## chalcopyrite-type CuPN<sub>2</sub>
HSE06 hybrid DFT results
total magnetic moment per atom: 0.00 μ_B/atom

## Al<sub>2</sub>SbAsO<sub>8</sub> (space group No. 3)
r2SCAN+rVV10 results
total magnetic moment per atom: 0.00 μ_B/atom

## Ni<sub>13</sub>RuO<sub>14</sub> (space group No. 148)
r2SCAN+U results
total magnetic moment per atom: 0.07 μ_B/atom

## Er<sub>3</sub>Au<sub>3</sub>Sb<sub>4</sub> (space group No. 220)
r2SCAN meta-GGA results
remark: 4f moments left out
total magnetic moment per atom: 0.00 μ_B/atom